Calculated properties

compound  symmetry  case  method  remark  surface energy [J/m2]
Ti5Ru6Sb  Immm  (001)-oriented surface, 13.0 Å film  PBEsol  -  2.99
Ba6CaMg  I4/mmm  (100)-oriented surface, 12.7 Å film  HSE12s  doubtful: it includes the strain energy of another functional's geometry  0.31
Zn6S5Se  P31m  (10-10)-oriented surface, 17.2 Å film  LDA  doubtful: it includes the strain energy of another functional's geometry  0.57
ScGeO  P4/nmm  (100) surface, 3.7 Å film  PBEsol  -  0.96
La2Rh3Ge  P6_3/mmc  (10-10)-oriented surface, 4.9 Å film  PBEsol  -  1.42
LaY4P5  Immm  (001)-oriented surface, 10.0 Å film  PBEsol  -  1.64
Zr5In  Cmmm  (100)-oriented surface, 4.4 Å film  r2SCAN  -  1.50
Sn4BiTe5  I4/m  (110)-oriented surface, 14.1 Å film  BEEF-vdW  doubtful: it includes the strain energy of another functional's geometry  0.28
CdHgZnS3  P2_1  (100)-oriented surface, 18.1 Å film  BEEF-vdW  doubtful: it includes the strain energy of another functional's geometry  0.32
CdZn4S5  Imm2  (100)-oriented surface, 7.7 Å film  HSE06  -  0.43
Fe3CoPt4  P4/mmm  (110) surface, 5.7 Å film  WC  doubtful: it includes the strain energy of another functional's geometry  2.76
Pb3Sn2SeTe4  I4/mmm  (100)-oriented surface, 8.9 Å film  HSE06  -  0.19
ScCo4Sb2  P4_2/mnm  (100)-oriented surface, 7.3 Å film  PBEsol  -  1.46
hexagonal titanium diboride  -  (10-11)-oriented surface, 12.1 Å film  PBEsol  -  3.50
Sc5ZrIn4  P4/mmm  (110)-oriented surface, 7.0 Å film  SevenNet-l3i5 (machine-learned potential)  -  0.83
SrPdF6  R-3m  (11-20)-oriented surface, 10.9 Å film  r²SCAN+rVV10  -  0.38
Nb4Pt  C2/m  (001)-oriented surface, 8.2 Å film  PET-OMat-S (machine-learned potential)  -  2.11
HgGaSbTe  R3m  (11-20)-oriented surface, 6.6 Å film  r²SCAN+D3(BJ)  -  0.44
Sc6C2Bi3  I4/mmm  (101)-oriented surface, 8.7 Å film  LDA  doubtful: it includes the strain energy of another functional's geometry  1.14
CaSe2O5  C2/c  (001) surface, 13.4 Å film  PBEsol  -  0.22
BaAu4As2  C2/m  (010) surface, 13.2 Å film  PBEsol  doubtful: this method may have relaxed the cell to another structure than the given one  0.78
ZrPtIn  F-43m  (110) surface, 6.7 Å film  PBEsol  -  1.61
Mg4IrCu2  R-3m  (0001)-oriented surface, 14.1 Å film  r2SCAN  -  0.91
Ta2Ni3  P4/nmm  (100)-oriented surface, 7.8 Å film  PET-OMat-S (machine-learned potential)  -  2.82
Mg4IrPtAl2  P-6m2  (11-20) surface, 10.8 Å film  r2SCAN  -  1.40
Pd3In  P6_3/mmc  (0001)-oriented surface, 9.1 Å film  r²SCAN+SOC  -  1.34
Sc3Zn2In  P4/mmm  (101) surface, 9.5 Å film  TM  doubtful: it includes the strain energy of another functional's geometry  1.70
NbW3  Fm-3m  (110)-oriented surface, 4.5 Å film  PBEsol  -  3.24
BaCaZn  P4/mmm  (110)-oriented surface, 5.5 Å film  SOGGA  doubtful: it includes the strain energy of another functional's geometry  0.50
RbNa2NiO2  I4/mmm  (100)-oriented surface, 9.3 Å film  PBEsol  -  0.41
CsIF  I4/mmm  (110)-oriented surface, 12.3 Å film  PBEsol+D3  -  0.19
BaSr2Ag6  P6/mmm  (10-10)-oriented surface, 7.1 Å film  PBEsol  -  0.77